BaIn4Ir in Pmma
functional: HSE06
near-Fermi-level density of states (DOS, window half-width ≈ 0.4 eV): 0.276 states/eV per atom

Se in Pm-3m, substitutional Br dopant (Br_Se), 1 in every 32 substituted
functional: PBEsol+D3(BJ)
near-Fermi-level density of states (DOS, window half-width ≈ 0.4 eV): 0.535 states/eV per atom

LaN6Y5 in C2/m
functional: PBEsol
lattice parameter along the a axis: 6.037 angstrom
unit-cell edge length b: 10.46 angstrom
c-axis lattice parameter: 6.030 angstrom

Al3Fe4, thin (001)-oriented layer, ~10 Å slab cut parallel to {100} of the cubic parent structure, with In occupying the outermost Al sites
functional: LDA
WF: 4.3 eV

FePSe in P21/c, neutral Fe vacancy (V_Fe), pure-element reservoirs, 48-atom supercell
functional: r²SCAN
formation energy: 2.7 eV

Ge2Pt5Si3Ti5 in Imm2, Hf substituting for Ti (Hf_Ti) (site 1 of 3), 20% Hf doping
functional: DD-RSH-CAM+SOC
calculated widest DOS gap near the Fermi level E_F: 1.387 eV
calculated energy separation between the highest filled and lowest empty states: 1.387 eV

Au4GaLa2Si3 in P-4m2
functional: MS-PBEl
near-Fermi-level density of states (DOS, window half-width ≈ 0.4 eV): 0.346 states/eV per atom

AlBrI2 in Cm, neutral I vacancy (V_I) (2-fold site), pure-element reservoirs, 36-atom supercell
functional: LDA
remark: doubtful: it includes the strain energy of another functional's geometry
formation energy: 4.0 eV

BiCoLa2Zn in P4/mmm, Au substituting for Zn (Au_Zn), 1 in every 6 substituted
functional: MS-PBEl
near-Fermi-level density of states (DOS, window half-width ≈ 0.4 eV): 0.418 states/eV per atom

FeGaMn2, thin (110)-oriented layer, roughly 8 Å in thickness, outermost Ga sites occupied by Al
functional: PBEsol
remark: doubtful
calculated band gap E_g: 0.0 eV

YGa4 in Imma, (100) surface, 4.4 Å film
functional: r2SCAN+SOC
WF: 3.8 eV

AuCa3Pd2, thin (110)-oriented layer, roughly 7 Å in thickness, outermost Au sites occupied by Ag
functional: PBEsol
WF: 3.2 eV

Zr3Ta2C5 in C2/m, W substituting for Ta, 1 in 6
functional: optB88-vdW
remark: doubtful: it includes the strain energy of another functional's geometry
substitution energy: 1.7 eV

Mo4Nb5 in P-3m1
functional: HSE06
near-Fermi-level density of states (DOS, window half-width ≈ 0.2 eV): 0.564 states/eV per atom

HfMnRhTi in P4mm, (110)-oriented surface, slab thickness = 8.7 Å
functional: r²SCAN
remark: doubtful
surface energy per unit area: 2.0 J m-2

O6Se2Te in P21/c
functional: r²SCAN
ΔH_f: -0.8 eV atom⁻¹

Fe2PrSi2 in I4/mmm, (101)-oriented surface, slab thickness = 3.6 Å
functional: MS0
remark: doubtful: it includes the strain energy of another functional's geometry
surface energy per unit area: 2.1 J m-2

reidite (O4SiZr) in I41/a, As substituting for O (As_O), 1 in every 16 substituted
functional: PBEsol
remark: doubtful
calculated widest DOS gap near the Fermi level E_F: 1.115 eV
lab value: undoped O4SiZr (body-centred tetragonal, I41/amd): band gap 6.5 eV (approximate)

GaNi2Sc3 in P4/mmm, Mn substituting for Ni (Mn_Ni), 1 in every 8 substituted
functional: HISS
near-Fermi-level density of states (DOS, window half-width ≈ 0.4 eV): 0.404 states/eV per atom

CuPd5Se8 in I-4m2, neutral Se vacancy (V_Se) (next to 4 Pd), pure-element reservoirs, 28-atom supercell
functional: HSE06
remark: doubtful: it includes the strain energy of another functional's geometry
formation energy: 1.1 eV

AgCuS6 in C2/m, 2D slab, 2 ML
functional: rVV10
near-Fermi-level density of states (DOS, window half-width ≈ 0.2 eV): 0.357 states/eV per atom

EuFe2Si2 in I4/mmm, (101) surface, 7.3 Å film
functional: PBEsol
near-Fermi-level density of states (DOS, window half-width ≈ 0.2 eV): 1.491 states/eV per atom
spin polarisation near the Fermi level: 45.31 %
largest atomic spin magnetic moment: 6.580 μB

ordered CdS0.5Se0.5 in P-4m2, P substituting for Se (P_Se), 1 in every 8 substituted
functional: HSE06
remark: doubtful: the k-mesh, or the interpolation on it, may be too coarse
total spin magnetic moment of the cell: 1 μB
largest atomic spin magnetic moment: 0.372 μB

Si3CGe2 in P3m1, (11-20) surface, 3.6 Å film
functional: PBEsol
ionisation energy: 4.9 eV

andalusite (Al2O5Si), Cu substituting for Si (Cu_Si), 1 in every 4 substituted
functional: PBEsol
total spin magnetic moment of the cell: 3 μB
largest atomic spin magnetic moment: 1.032 μB

C5Hf2Nb2V in R-3m, Ta substituting for Nb (Ta_Nb), 1 in every 8 substituted
functional: BEEF-vdW
remark: doubtful: it includes the strain energy of another functional's geometry
substitution energy: -0.2 eV

hexagonal H3O3Y, (0001)-oriented surface, slab thickness = 8.7 Å
functional: WC
remark: doubtful: it includes the strain energy of another functional's geometry
surface energy per unit area: 0.7 J m-2

Au5Cu in P-62m, (10-10)-oriented surface, slab thickness = 12.7 Å
functional: HSEsol
calculated band gap E_g: 0.0 eV

O5SbSrV in P-1
functional: HSE06
ΔH_f: -2.4 eV atom⁻¹

InGa2Al5N8 in Pmm2, neutral Ga-on-Al antisite (site 4 of 4), 32-atom cell
functional: HSE06
calculated widest DOS gap near the Fermi level E_F: 3.197 eV
calculated energy separation between the highest filled and lowest empty states: 3.197 eV

Ir2NiSc3Sn3 in P31m, neutral Sn-on-Ir antisite defect (Sn_Ir), periodic cell with 27 atoms
functional: HSE06
near-Fermi-level density of states (DOS, window half-width ≈ 0.4 eV): 0.261 states/eV per atom

ordered InP0.5As0.5 in Pmc21, (010)-oriented surface, slab thickness = 21.9 Å
functional: optB86b-vdW
calculated band gap E_g: 0.4 eV